DFT results

splitting of chemisorbed Al(CH3)ClF into adsorbed Al(CH3)F and a chlorine adatom on Al-terminated RuAl(100)
functional: harmonic transition-state theory on RPBE//rev-vdW-DF2
log10 of the forward rate constant in s⁻¹ (200 °C): 7.7
log10 of the forward rate constant in s⁻¹ (300 °C): 8.7
log10 of the forward rate constant in s⁻¹ (400 °C): 9.3
log10 of the backward rate constant in s⁻¹ (300 °C, per site at unit coverages): 11.2
log10 of the reaction probability per collision from the gas (300 °C): 0.0

SiClI* dissociation to SiCl* + I* on Si-terminated IrSi(011) (cell axes ordered b < a < c)
functional: harmonic transition-state theory on optB88-vdW//rev-vdW-DF2
remark: the same calculation in rev-vdW-DF2 missed its lab check on barriers; no saddle, as the path falls straight to the products
log10 of the forward rate constant in s⁻¹ (200 °C): 8.5
log10 of the forward rate constant in s⁻¹ (300 °C): 9.3
log10 of the forward rate constant in s⁻¹ (400 °C): 9.8
log10 of the backward rate constant in s⁻¹ (300 °C, per site at unit coverages): 9.7

CH2NH* → CHNH* + H* on Ru(10-15)
functional: harmonic transition-state theory on r²SCAN+rVV10//rev-vdW-DF2
remark: the same calculation in rev-vdW-DF2 missed its lab check on barriers
log10 of the forward rate constant in s⁻¹ (200 °C): 10.6
log10 of the forward rate constant in s⁻¹ (300 °C): 10.9
log10 of the forward rate constant in s⁻¹ (400 °C): 11.1
log10 of the backward rate constant in s⁻¹ (300 °C, per site at unit coverages): 5.0
log10 of the reaction probability per collision from the gas (300 °C): 0.0

surface reaction Al(CH2CHCH2)Cl2_ads → Al(CH2CHCH2)Cl_ads + Cl_ads on NiAl(110), Al/Ni termination
functional: harmonic transition-state theory on RPBE//rev-vdW-DF2
log10 of the forward rate constant in s⁻¹ (200 °C): 9.8
log10 of the forward rate constant in s⁻¹ (300 °C): 10.4
log10 of the forward rate constant in s⁻¹ (400 °C): 10.9
log10 of the backward rate constant in s⁻¹ (300 °C, per site at unit coverages): 13.0
log10 of the reaction probability per collision from the gas (300 °C): -3.2

reaction Al(EtCp)(CH3)* → Al(CH3)* + (EtCp)* on Al/Ir-terminated IrAl(110)
functional: harmonic transition-state theory on r²SCAN+rVV10//rev-vdW-DF2
remark: the same calculation in rev-vdW-DF2 missed its lab check on barriers
log10 of the forward rate constant in s⁻¹ (200 °C): 8.8
log10 of the forward rate constant in s⁻¹ (300 °C): 9.6
log10 of the forward rate constant in s⁻¹ (400 °C): 10.1
log10 of the backward rate constant in s⁻¹ (300 °C, per site at unit coverages): 9.3

SiIOH* → SiOH* + I* on the Si-terminated tetragonal MoSi2(112) surface
functional: harmonic transition-state theory on rev-vdW-DF2
remark: this method missed its lab check on barriers
log10 of the forward rate constant in s⁻¹ (200 °C): 11.6
log10 of the forward rate constant in s⁻¹ (300 °C): 11.7
log10 of the forward rate constant in s⁻¹ (400 °C): 11.8

reaction CH3C(O)NCH2* + O* → CH3C(O)NCH* + OH* on the Co(0001) surface
functional: harmonic transition-state theory on r²SCAN+rVV10//rev-vdW-DF2
remark: the same calculation in rev-vdW-DF2 missed its lab check on barriers
log10 of the forward rate constant in s⁻¹ (200 °C, per site at unit coverages): 4.9
log10 of the forward rate constant in s⁻¹ (300 °C, per site at unit coverages): 6.3
log10 of the forward rate constant in s⁻¹ (400 °C, per site at unit coverages): 7.4
log10 of the backward rate constant in s⁻¹ (300 °C, per site at unit coverages): 5.8

Ir(hfac)(CO)* → Ir(CO)* + hfac* on the Ir(211) surface, hfac: hexafluoroacetylacetonate
functional: harmonic transition-state theory on r²SCAN+rVV10//rev-vdW-DF2
remark: the same calculation in rev-vdW-DF2 missed its lab check on barriers; no saddle was found on the path
log10 of the forward rate constant in s⁻¹ (200 °C): 10.8
log10 of the forward rate constant in s⁻¹ (300 °C): 11.4
log10 of the forward rate constant in s⁻¹ (400 °C): 11.9
log10 of the backward rate constant in s⁻¹ (300 °C, per site at unit coverages): 8.2

reaction Mo(N(CH3)2)4* → Mo(CH3NCH2)(N(CH3)2)3* + H* on Mo(110) precovered with 4.6 NH per nm², surface cell area 1.75 nm²
functional: harmonic transition-state theory on RPBE//rev-vdW-DF2
remark: may be too fast, as any rise to the separated fragments isn't counted; the reactant is unbound in this method, so this means little
log10 of the forward rate constant in s⁻¹ (200 °C): 9.6
log10 of the forward rate constant in s⁻¹ (300 °C): 10.2
log10 of the forward rate constant in s⁻¹ (400 °C): 10.6

CH3NH2* → CH3NH* + H* on the Si-terminated tetragonal WSi2(112) surface
functional: harmonic transition-state theory on optB88-vdW//rev-vdW-DF2
remark: the same calculation in rev-vdW-DF2 missed its lab check on barriers
log10 of the forward rate constant in s⁻¹ (200 °C): 5.1
log10 of the forward rate constant in s⁻¹ (300 °C): 6.4
log10 of the forward rate constant in s⁻¹ (400 °C): 7.4
log10 of the backward rate constant in s⁻¹ (300 °C, per site at unit coverages): -1.0
log10 of the reaction probability per collision from the gas (300 °C): -0.2

CH3C(CH2)(CH3)N(a) → CH3C(CH3)N(a) + CH2(a) at the Al-terminated Al3Ta(110) surface
functional: harmonic transition-state theory on optB88-vdW//rev-vdW-DF2
remark: the same calculation in rev-vdW-DF2 missed its lab check on barriers
log10 of the forward rate constant in s⁻¹ (200 °C): 3.8
log10 of the forward rate constant in s⁻¹ (300 °C): 5.5
log10 of the forward rate constant in s⁻¹ (400 °C): 6.7
log10 of the backward rate constant in s⁻¹ (300 °C, per site at unit coverages): 3.3

the reaction SiCl2* → SiCl* + Cl* on Si-terminated MnP-type RhSi(011) (axes b < a < c)
functional: harmonic transition-state theory on RPBE//rev-vdW-DF2
log10 of the forward rate constant in s⁻¹ (200 °C): 10.6
log10 of the forward rate constant in s⁻¹ (300 °C): 11.0
log10 of the forward rate constant in s⁻¹ (400 °C): 11.2
log10 of the backward rate constant in s⁻¹ (300 °C, per site at unit coverages): 7.9
log10 of the reaction probability per collision from the gas (300 °C): 0.0

the reaction RhCp(CO)2* → Rh(CO)2* + (Cp)* on Rh(111) precovered with 10.2 O per nm², 1.57 nm² cell
functional: harmonic transition-state theory on r²SCAN+rVV10//rev-vdW-DF2
remark: the same calculation in rev-vdW-DF2 missed its lab check on clean surfaces' barriers; the barrier may be far too high, as the path may not begin at the reactant's lowest pose; DFT didn't follow the whole path; the slab's lower magnetic state isn't used; may be too fast, as any rise to the separated fragments isn't counted
log10 of the forward rate constant in s⁻¹ (200 °C): -12.8
log10 of the forward rate constant in s⁻¹ (300 °C): -8.4
log10 of the forward rate constant in s⁻¹ (400 °C): -5.3
log10 of the reaction probability per collision from the gas (300 °C, if the layer doesn't block it): -1.7

SiBr2CH3(a) → CH3(a) + SiBr2(a) at the Si-terminated Mo3Si(110) surface
functional: harmonic transition-state theory on optB88-vdW//rev-vdW-DF2
remark: the same calculation in rev-vdW-DF2 missed its lab check on barriers
log10 of the forward rate constant in s⁻¹ (200 °C): -1.3
log10 of the forward rate constant in s⁻¹ (300 °C): 1.1
log10 of the forward rate constant in s⁻¹ (400 °C): 2.8
log10 of the backward rate constant in s⁻¹ (300 °C, per site at unit coverages): 4.1

reaction Ta((CH3)3CN)(N(CH3)2)3(NH)* + H* → Ta((CH3)3CN)(N(CH3)2)2(NH)* + HN(CH3)2* on N-terminated ε-TaN(10-11)
functional: harmonic transition-state theory on rev-vdW-DF2
remark: this method missed its lab check on barriers; a much lower path may exist
log10 of the forward rate constant in s⁻¹ (200 °C, per site at unit coverages): -13.3
log10 of the forward rate constant in s⁻¹ (300 °C, per site at unit coverages): -8.6
log10 of the forward rate constant in s⁻¹ (400 °C, per site at unit coverages): -5.3
log10 of the backward rate constant in s⁻¹ (300 °C, per site at unit coverages): -13.9

reaction Al(N(CH3)2)2* + TiCpCl3* → Al(N(CH3)2)2Cl* + TiCpCl2* on Al-terminated γ-TiAl(110)
functional: harmonic transition-state theory on RPBE//rev-vdW-DF2
remark: may include the slab's own magnetism; close to its periodic image, so may depend on the cell's size; a lower minimum lies just before the saddle
log10 of the forward rate constant in s⁻¹ (200 °C, per site at unit coverages): 5.5
log10 of the forward rate constant in s⁻¹ (300 °C, per site at unit coverages): 6.5
log10 of the forward rate constant in s⁻¹ (400 °C, per site at unit coverages): 7.2